Computed values

Task: estimate the r2SCAN+rVV10 with HSE06 band edges result for an YB$_{12}$(111) contact on Al$_{4}$C$_{3}$(0001) (remark: this method failed a lab check: a barrier's change between two metals on one substrate).
Answer: n-SBH 1.05 eV and p-SBH 1.10 eV

Task: estimate the r2SCAN+rVV10 with HSE06 band edges result for a MoP(10$\bar{1}$0) contact on Ge(100) (remark: this method failed a lab check: a barrier's change between two metals on one substrate).
Answer: n-SBH 0.63 eV and p-SBH 0.04 eV

Task: estimate the r2SCAN with HSE06 band edges result for BeCu/GaN(000$\bar{1}$) (remark: this method failed its lab check).
Answer: n-SBH 1.15 eV and p-SBH 2.00 eV

Q: What does r2SCAN+rVV10 with HSE06 band edges give for Ni(111) on SrHfO3(001) (orthorhombic perovskite structure)?
A: The n-SBH is 2.28 eV.

Task: estimate the r2SCAN+rVV10 with HSE06 band edges result for single-layer MoSi$_{2}$N$_{4}$/Cd(0001) (remark: this method failed a lab check: a barrier's change between two contacts, against spectra).
Answer: n-SBH 0.065 eV and p-SBH 2.312 eV

Task: estimate the r2SCAN+rVV10 with HSE06 band edges result for a MnGa(110) contact on BeS(110) (remark: this method failed a lab check: a barrier's change between two metals on one substrate).
Answer: n-SBH 1.60 eV and p-SBH 2.47 eV

Task: estimate the HSE06 hybrid DFT result for O in an interstitial site at the interface between NiSi$_{0.5}$Ge$_{0.5}$(010) and the Si$_{0.5}$Ge$_{0.5}$(001) substrate (sheet concentration of 1.62×10¹⁴ atoms/cm²) (remark: another sort of site lies lower; an idealized interface; the same calculation in r2SCAN failed its lab check).
Answer: n-type Schottky barrier height 0.77 eV and Schottky barrier height for holes 0.15 eV

In the lab, CoGa on GaAs shows a Schottky barrier for electrons of 0.76 eV (n-type).
Task: estimate the r2SCAN with HSE06 band edges result for CoGa on GaAs(001) (remark: this method failed a lab check: a barrier's change between two contacts on one III–V crystal; this method failed a lab check: a barrier's change between two nitrides or other such compounds on Si or Ge).
Answer: n-SBH 0.65 eV and p-SBH 0.57 eV